First-principles data

We ran ωB97M-V/SMD//B3LYP-D4 with no outer waters on aqueous [Zr(C4H3O6)(OH)2(H2O)2]⁻ (distorted pentagonal bipyramidal, singlet, ligand bound by 1 alcohol O, 1 alcohol OH and 1 carboxyl O, protonated at coordinated alcohol O; ligand, in any protonation state: L-tartrate) and found that its highest Wiberg bond order from Zr to water is 0.35.